Calculated properties

amorphous InGaZnO4 of low density (5.24 g/cm³), O atom (neighbours Ga at 1.94 Å (which has 5 O), Zn at 1.95 Å (4 O), In at 2.21 Å (5 O), In at 2.33 Å (4 O); 4.62 Å from the defect) at an O vacancy holding two H (charge +1; as one H on metal and a hydroxyl; the missing O was bonded to 1 In, 1 Ga and 1 Zn; nearest metals Ga at 1.7 Å, Zn at 2.0 Å, Zn at 2.9 Å, In at 3.0 Å and In at 3.6 Å) by LAK on r²SCAN geometries (remark: not checked against measurements; a learned potential made the glass) → ¹⁷O a$_{iso}$ -62.6 MHz, ¹⁷O HFC tensor principal value of least magnitude -54.2 MHz, intermediate-magnitude principal value of the ¹⁷O hyperfine tensor -54.6 MHz, ¹⁷O hyperfine tensor eigenvalue of greatest magnitude -79.0 MHz